Computed values

With PBEsol, we obtain for HfSnO$_{4}$(001) (P2$_{1}$/m, #11) (13.6 Å thick) (remark: doubtful: it includes the strain energy of another functional's geometry) a surface energy of 1.33 J/m².
With PBE, we obtain for CoNiB$_{2}$(010) (Amm2, #38) (8.8 Å thick) a work function of 4.92 eV.
With PBEsol, we obtain for the Sn$_{As}$ defect in löllingite-type RuAs$_{2}$ (1-in-16 replacement) a lattice constant a of 5.497 Å, a lattice constant b of 6.191 Å, a lattice constant c of 2.975 Å, a mean distance from the doped site to its 4 nearest neighbours of 2.610 Å and a change in volume per atom of 1.831 %.
Calculations on AlGaBP$_{3}$ (Pm, #6) with SevenNet-0+D3(BJ) (machine-learned potential) yield a shear modulus (Hill average) of 35.10 GPa, a Young's modulus (Hill average) of 94.04 GPa, a highest zone-centre vibration of the computed cell of 583.0 cm⁻¹, an energy of mixing from Ga2BP3 and Al2BP3 in the Pm structure of 4.536 meV/atom, a Poisson's ratio (Hill average) of 0.340 and a Vickers hardness (empirical estimate) of 5.300 GPa.